r²SCAN run on Ni4Zn3Ge (C2/m), (111) surface, slab: large finished: r²SCAN adsorption energy of H = -0.63 eV, r²SCAN adsorption energy of O = 0.30 eV, E_ads(H) − E_ads(O) (r2SCAN) = -0.93 eV
r²SCAN run on Co₄Ge₃As(011) surface (Pm), slab: large finished: r²SCAN adsorption energy of H = -0.41 eV, r²SCAN adsorption energy of S = -1.22 eV, E_ads(H) − E_ads(S) (r2SCAN) = 0.81 eV
r²SCAN run on Co₅Ir₂Pd₈(212) surface (P1̄), slab: large finished: r²SCAN adsorption energy of H = -0.68 eV, ΔE_ads(OH) at the r²SCAN level = -0.58 eV, difference in adsorption energy (H minus OH) at the r2SCAN level = -0.10 eV
r²SCAN run on Ni₉SiTe₂(001) surface (P4̄m2) finished: r²SCAN adsorption energy of H = -0.17 eV, ΔE_ads(CO) at the r²SCAN level = -0.02 eV, difference in adsorption energy (H minus CO) at the r2SCAN level = -0.15 eV
r²SCAN run on Hf₃Os₂Au₂(001) surface (I4/mmm), slab: large finished: r²SCAN adsorption energy of H = -0.07 eV
r²SCAN run on NiPt₂(0001) surface (P3̄m1), slab: large finished: r²SCAN adsorption energy of H = -0.07 eV, r²SCAN adsorption energy of O = 2.29 eV, E_ads(H) − E_ads(O) (r2SCAN) = -2.36 eV
r²SCAN run on HfZrN2 (R-3m), (10-14) surface finished: r²SCAN adsorption energy of H = -0.46 eV, ΔE_ads(OH) at the r²SCAN level = -1.83 eV, difference in adsorption energy (H minus OH) at the r2SCAN level = 1.37 eV
r²SCAN run on CoNi₈Cu₆(0001) surface (P3̄m1), slab: large finished: r²SCAN adsorption energy of H = -0.28 eV, r²SCAN adsorption energy of S = -1.19 eV, E_ads(H) − E_ads(S) (r2SCAN) = 0.92 eV
r²SCAN run on CuSbSe(010) surface (Cm), slab: large finished: r²SCAN adsorption energy of H = -0.19 eV, r²SCAN adsorption energy of Cl = -0.82 eV, E_ads(H) − E_ads(Cl) (r2SCAN) = 0.62 eV
r²SCAN run on Pd5Hg2Sn (P4/mmm), (001) surface, slab: large finished: r²SCAN adsorption energy of H = -0.45 eV, r²SCAN adsorption energy of S = -0.82 eV, E_ads(H) − E_ads(S) (r2SCAN) = 0.37 eV
r²SCAN run on Ca₃Sc₂Sn₃(0001) surface (P6₃/mcm), slab: large finished: r²SCAN adsorption energy of H = -0.87 eV, r²SCAN adsorption energy of N = -1.60 eV, E_ads(H) − E_ads(N) (r2SCAN) = 0.74 eV
r²SCAN run on CrNb₁₀VAsTe₁₅(001) surface (Pm) finished: r²SCAN adsorption energy of H = -1.01 eV, r²SCAN adsorption energy of N = -1.95 eV, E_ads(H) − E_ads(N) (r2SCAN) = 0.94 eV